Calculated properties

compound, space group, case, functional, result
MnGe, P6/mmm, "(10-10)-oriented surface, 11.6-Å-thick slab", HISS, net magnetic moment 1.9 μB per atom
YCoRuGe2, I-4m2, "(100)-oriented surface, 6.1-Å-thick slab", r2SCAN, density of states within about 0.2 eV of the Fermi level 0.802 states/eV per atom